Q: What does DFT-PBEsol give for CaHfGeO5 (space group C2/c) (+1% biaxial strain in the (001) plane) (remark: without LO-TO splitting)?
A: The top optical phonon is 844 cm⁻¹.

Q: What does HSE12 give for NaCl-type cadmium(II) selenide (+1% biaxial strain in the (001) plane) (remark: doubtful)?
A: The calculated band gap is 0.76 eV.
In experiments on unstrained CdSe (hexagonal, P63mc), the band gap is 1.74 eV.

Task: estimate the PET-MAD-S 1.6 (machine-learned potential) result for Hg2ZnSSe2 (space group P3m1).
Answer: volume 26.1 Å³ per atom

Q: What does DFT-HSE06 give for Zr2NbAu (space group P4/mmm)?
A: The density of states within about 0.2 eV of the Fermi level is 0.841 states/eV per atom and the mean Fermi velocity is 4.408 10⁵ m/s.

Q: What does DFT-HSE06 give for V5Ni (space group Cmmm) (at 6 GPa)?
A: The density of states within about 0.2 eV of the Fermi level is 0.774 states/eV per atom.

Task: estimate the MACE-MPA-0 (machine-learned potential) result for RhAl5 (space group P-62m).
Answer: volume 15.0 Å³ per atom

Q: What does DFT-HSE06 give for Li2MgZnBi2 (space group P-4m2)?
A: The density is 5.862 g/cm³, the mean distance to the nearest neighbour is 2.873 Å, the lattice constant a is 4.711 Å, the lattice constant c is 6.657 Å and the mean distance from the Bi site to its 8 nearest neighbours is 2.884 Å.

Task: estimate the PET-MAD-S 1.6 (machine-learned potential) result for RaPbSe2 (space group R-3m).
Answer: volume 34.8 Å³ per atom

Q: What does r2SCAN0 give for TiSi2C3 (space group I-4m2) (+1.5% uniaxial strain along [001])?
A: The calculated band gap is 2.51 eV.

Task: estimate the DFT (LDA) result for Si3Sb4 (space group Fd-3m) (remark: without LO-TO splitting).
Answer: top optical phonon 305 cm⁻¹

Task: estimate the GAM result for MoPt2 (space group I4/mmm) (on the lattice of TaPt2).
Answer: resistivity times mean free path, ρλ (along c) 24.05 10⁻¹⁶ Ω m²

Q: What does HISS give for RbLiMg3O4 (space group Cm)?
A: The calculated smallest direct gap is 6.215 eV, the shear modulus (Hill average) is 51.97 GPa, the Young's modulus (Hill average) is 130.1 GPa, the Poisson's ratio (Hill average) is 0.252, the longitudinal speed of sound in a polycrystal is 6.808 km/s and the transverse speed of sound in a polycrystal is 3.920 km/s.